Simulation summary

Ru₂AuAl₃ (P4/mmm) | GGA-PBEsol (remark: doubtful) | electron-phonon coupling constant λ: 0.168
CaNi₂B₂ (C2/c) | r²SCAN | electron-phonon coupling constant λ: 0.181 | electrons' mean free path at 300 K: 11.38 nm
WRuIrRh (Pmmm), using the WRuIrCo cell parameters | r²SCAN | electron-phonon coupling constant λ: 0.250 | electrons' mean free path at 300 K: 16.95 nm
TiNbB₄ (Pmmm), 1/1 SL | GGA-PBEsol | electron-phonon coupling constant λ: 0.289 | electrons' mean free path at 300 K: 16.81 nm